Crystal & Space group & Case & measured & Theory & Result \\
\hline
ordered InGa$_{0.5}$Al$_{0.5}$O$_{3}$ & No. 146 & $\mathrm{Ge_{Al}}$, on 1 of 4 sublattice sites & - & DFT-PBEsol & lattice parameter a 5.242 Å; c lattice constant 13.63 Å; average distance from the impurity site to the 6 nearest atoms 1.941 Å; volumetric strain based on volume per atom 1.579 % \\
SiSe2 & Fdd2 & - & SiSe2 (phase not stated): band gap 2.4 eV & HSE06@PBE & calculated electronic band gap 3.1 eV \\
SnGeSi6O16 & Fmmm & - & - & DFT-r2SCAN & effective mass of electrons 0.38 mₑ \\
Te-I & - & (10-11)-oriented surface, 14.8 Å slab & - & DFT (LDA) & avg. NN distance r$_{NN}$ 2.890 Å; film thickness (nucleus to nucleus) 12.97 Å; shortest interatomic contact 2.741 Å \\